bare Pt(111), Cl atom (in Cl3Si; bonded to Si; one of 3 alike) of reacted Si2Cl6 (split into Cl3Si (on Pt), Cl2Si (on Pt) and Cl (on Pt)), coverage 0.94 per nm²
functional: r2SCAN+rVV10
remark: other products may be lower
d_Cl-Si: 2.05 Å
height z (z = 0 at the top heavy atom of the adsorbate-free surface): 3.3 Å